Within r2SCAN+rVV10, the TiN (001)/CaWO₄ (112) interface (remark: this method failed a lab check: a work of adhesion's change between two substrates) is found to have a separation work of 0.640 J m⁻², a metal–substrate work of adhesion Wa (not exceeding 2σ_metal) of 0.638 J m⁻² and a contact angle of 130 deg.
hexagonal Ti₆SnO in P6₃/m (element: Sn) was studied in r²SCAN, where its ¹¹⁹Sn ΔδIS (max − min over sites) equals 0.00 mm/s and its quadrupolar splitting (QS) of tin-119 equals 0.09 mm/s.
Al₅C₃N (0001) covered by SrCl₂ (111) was studied in r2SCAN+rVV10 with HSE06 band edges, where its valence band offset ΔEv (positive if lower in Al₅C₃N) equals -3.43 eV and its conduction band offset ΔEc (positive if lower in Al₅C₃N) equals 0.919 eV.
Within r2SCAN+rVV10, α-W (110)/tetragonal ZrO₂ (100) is found to have a shortest film–substrate distance of 2.18 Å and an interface dipole potential step ΔV of 2.28 eV.
the InGaN (In content 25%)–AlGaN (Al content 12.5%) heterointerface, (0001) orientation, at the in-plane lattice constant of GaN was studied in HSE06 + SOC, where its conduction band offset ΔEc (positive if lower in In₀.₂₅Ga₀.₇₅N) equals 0.798 eV, its calculated energy gap of In₀.₂₅Ga₀.₇₅N equals 2.30 eV and its calculated energy gap of Al₀.₁₂₅Ga₀.₈₇₅N equals 3.47 eV.
Fm-3m ScN(100) on R-3 Y6WO12(01-12) was studied in r2SCAN+rVV10 with HSE06 band edges, where its valence band offset ΔEv (positive if lower in Y₆WO₁₂) equals 2.59 eV and its conduction band offset ΔEc (positive if lower in Y₆WO₁₂) equals -0.900 eV.
the Ru (0001)/BaO (001) interface was studied in r2SCAN+rVV10 with HSE06 band edges, where its n-SBH equals 1.47 eV.
Within r²SCAN, tetragonal ZrAl₃ is found to have a bulk modulus K of 110 GPa.
fcc Ni (NM calculation) was studied in r²SCAN, where its formation enthalpy equals 0.12 eV atom⁻¹.
Within r2SCAN+rVV10, Pnma ScAlO3(100) on F-43m CdS(110) is found to have an ideal work of separation (W_sep) of 0.661 J m⁻², a shortest film–substrate distance of 2.18 Å and an interface dipole potential step ΔV of -0.620 eV.
Within r2SCAN+rVV10 with HSE06 band edges, TbPO₄ (110) covered by CdF₂ (111) (remark: 4f levels left out) is found to have a valence band offset ΔEv (positive if lower in TbPO₄) of -1.59 eV and a conduction band offset ΔEc (positive if lower in TbPO₄) of -4.27 eV.
GaAs (110) covered by AgAlS₂ (101) was studied in r2SCAN+rVV10 with HSE06 band edges, where its valence band offset ΔEv (positive if lower in GaAs) equals -1.43 eV and its conduction band offset ΔEc (positive if lower in GaAs) equals 0.457 eV.
Within r2SCAN+rVV10, Ibam SiS2(010) on I-42m Cu2WS4(001) is found to have an ideal work of separation (W_sep) of 0.281 J m⁻², a shortest film–substrate distance of 3.65 Å and an interface dipole potential step ΔV of 0.00378 eV.
Within r2SCAN+rVV10, MgBr₂ (0001)/Si₃Ge (210) [diamond structure (310)] is found to have an ideal work of separation (W_sep) of 0.131 J m⁻², a shortest film–substrate distance of 3.29 Å and an interface dipole potential step ΔV of -0.250 eV.
Within r2SCAN+rVV10 with HSE06 band edges, La₂O₂Te (102) covered by MgTe (11-20), coincidence cell 2 is found to have a valence band offset ΔEv (positive if lower in La₂O₂Te) of -0.889 eV and a conduction band offset ΔEc (positive if lower in La₂O₂Te) of -0.393 eV.
Li₂O (111)/MoSe₂ (0001) was studied in r2SCAN+rVV10, where its ideal work of separation (W_sep) equals 0.379 J m⁻², its shortest film–substrate distance equals 3.12 Å and its interface dipole potential step ΔV equals -0.649 eV.
Fm-3m Co2MnSi(110) on Cmcm La3TaO7(001) was studied in r2SCAN+rVV10, where its shortest film–substrate distance equals 1.76 Å and its interface dipole potential step ΔV equals 1.38 eV.
Within r2SCAN+rVV10 with HSE06 band edges, K₂PdCl₄ (111) covered by AgCl (100) is found to have a valence band offset ΔEv (positive if lower in K₂PdCl₄) of 1.31 eV and a conduction band offset ΔEc (positive if lower in K₂PdCl₄) of 0.617 eV.
Within r2SCAN+rVV10 with HSE06 band edges, TbVO₄ (110) covered by SrBiO₃ (011) (remark: 4f levels left out) is found to have a valence band offset ΔEv (positive if lower in TbVO₄) of 2.42 eV and a conduction band offset ΔEc (positive if lower in TbVO₄) of -0.942 eV.
Within r²SCAN, the ZrO₂/Be₃Hf interface (remark: a learned potential made the glass; this method failed a lab check: effective work function on HfO₂) is found to have a Φm,eff of 3.67 eV.
Within TASK, wurtzite-derived MgGeN₂ is found to have a calculated Eg,dir^TASK − Eg,fund^TASK of 0.00 eV.
P63/mmc LiNbO2(0001) on P21/m ZrS3(001) was studied in r2SCAN+rVV10, where its ideal work of separation (W_sep) equals 0.815 J m⁻², its shortest film–substrate distance equals 2.45 Å and its interface dipole potential step ΔV equals -3.25 eV.
Within r2SCAN+rVV10 with HSE06 band edges, BAsO₄ (100) covered by Sr₄P₂O (001) is found to have a valence band offset ΔEv (positive if lower in BAsO₄) of 4.93 eV and a conduction band offset ΔEc (positive if lower in BAsO₄) of 0.0947 eV.
CaS (100) covered by BiOCl (001) was studied in r2SCAN+rVV10 with HSE06 band edges, where its valence band offset ΔEv (positive if lower in CaS) equals -2.16 eV and its conduction band offset ΔEc (positive if lower in CaS) equals -2.19 eV.
Within r2SCAN+rVV10 with HSE06 band edges, Ag (111)/Se (10-10) (remark: this method failed a lab check: a barrier's change between two metals on one substrate) is found to have an n-SBH of 0.550 eV and a p-SBH of 1.03 eV.
Within derived from HSE06 and from an estimate of the branch point (r2SCAN), triclinic BiGaGe₇O₁₈ in P-1 is found to have a shifted branch-point energy relative to the conduction band minimum of 0.74 eV.
FeNi₃ (110)/AlN (11-20) was studied in r2SCAN+rVV10, where its shortest film–substrate distance equals 1.97 Å and its interface dipole potential step ΔV equals 0.0433 eV.
RhTe₂/WSe₂ monolayer was studied in r2SCAN+rVV10, where its work of adhesion W_adh for rigid separation equals 0.318 J m⁻², its vertical distance between the monolayer and the surface equals 3.44 Å, its work function Φ of the contact equals 5.18 eV and its vacuum level (VL) shift due to the added sheet equals -0.425 eV.
Within r²SCAN, the Al₂O₃/HfSi₃ interface (remark: a learned potential made the glass) is found to have a work function Φ of the detached electrode of 4.31 eV and a work of adhesion Wad for rigid separation of 1.36 J m⁻².
WC (11-20)/CaCO₃ (0001) was studied in r2SCAN+rVV10 (remark: this method failed a lab check: work of separation), where its ideal work of separation (W_sep) equals 1.34 J m⁻².
Within r2SCAN+rVV10, the W (110)/CaF₂ (110) interface is found to have an interface distance d_int of 2.29 Å.
TaIr₃ (100)/MgO (100) was studied in r2SCAN+rVV10 with HSE06 band edges (remark: this method failed a lab check: a barrier's change between two metals on one substrate), where its n-SBH equals 2.80 eV and its p-SBH equals 3.89 eV.